DFT results

Formula & Case & Theory & Remark & Length of the breaking Ni-N bond in the transition state [Å] & Imaginary frequency of the transition state (magnitude, rigid slab) [cm^-1] & Transition-state net Bader charge of the adsorbate [e] & ΔE_ZPE‡ for the forward reaction [eV] \\
\hline
reaction NiCp(NO)* → Ni(Cp)* + NO* on Al/Ni-terminated NiAl(110) precovered with 22.4 Ni per nm² & surface cell area 0.94 nm² & rev-vdW-DF2 & the surface itself rearranges; the layer rearranges into a higher form than its reference, and a lower one may exist & 2.23 & 215 & -0.93 & -0.01 \\